First-principles data

1. calcium bismuth oxide (CaBi₂O₄) (space group P4₂/mbc): HSE06 computed E_g^dir 3.75 eV
2. AgAl(NH₃)F₄ (space group P2₁): HSE06 computed E_g^dir 4.36 eV, computed band gap in the presence of spin-orbit coupling 4.28 eV
3. In4ZrS8 (space group R3m): HSE06 computed E_g^dir 1.96 eV
4. LiTlBa₂Mg₄W₂O₈(PO₄)₄ (space group C2): HSE06 computed E_g^dir 3.65 eV, computed band gap in the presence of spin-orbit coupling 3.67 eV